Computed values

cubic aluminum phosphide, tantalum at the aluminum position (Ta(Al)), defect charge of +2 by r²SCAN -> Ta displacement from the ideal lattice site 0.01 Å